{"formula": "substrate-free Hf0.5Zr0.5O2 film 6 cation layers thick, cut parallel to the (101) plane of the tetragonal P42/nmc crystal", "case": "indexed on a 3.6 × 3.6 × 5.2 Å cell, Hf and Zr in alternate planes, with 2 H2O taken up on each face, doped with 2 N for O and 1 O vacancy per 45 Å² cell, dopants in the second cation layer at the face with the higher vacuum level before doping", "xc": "r2SCAN on r2SCAN+rVV10 geometries", "remark": "the same calculation in r2SCAN+rVV10 missed its lab check; includes a lasting rearrangement of the host", "segregation energy from the film's middle (negative if favorable) [eV per N]": -0.098}